Simulation summary

HSE06 run on Zn3Cd2Be2S7 (No. 8), point defect Zn_Be[0] (site 1 of 2), calculated in a cell of 42 atoms finished: theoretical widest band gap in the vicinity of the Fermi level = 3.242 eV, theoretical HOMO-LUMO energy gap ΔEHL = 3.242 eV
HISS run on Nb2IrAl3, (10-10) film, about 9 Å thick (on the ordered crystal's own axes) finished: vacuum work function = 3.9 eV
rVV10 run on Ta2Hf2SSe7 (No. 156), point defect Ta_i[0], calculated in a cell of 36 atoms finished: DOS within ~0.4 eV of EF = 0.509 states/eV per atom
MS1 run on Cd2Pb4S3Se3 (No. 12), (0 1 0) surface, 12.4 Å thick finished: valence band maximum below the vacuum level = 4.7 eV